{"formula": "near-interface dangling-bond defect on a Si atom bonded to three O atoms, in SiO2 on (001) silicon (model 4)", "case": "3.8 Å into the amorphous SiO2 from interface 1, total charge 0, reaction: Si• + H2 → Si-H + H", "xc": "r2SCAN + harmonic transition-state theory", "remark": "one path at one site in one model; only H's modes are counted; no tunnelling; the same calculation in HSE06 missed its lab check", "KIE (k_H/k_D) of the forward reaction at 125 °C": 4.6, "KIE (k_H/k_D) of the forward reaction at 400 °C": 2.9, "KIE (k_H/k_D) of the reverse reaction at 125 °C": 2.2, "KIE (k_H/k_D) of the reverse reaction at 400 °C": 1.7}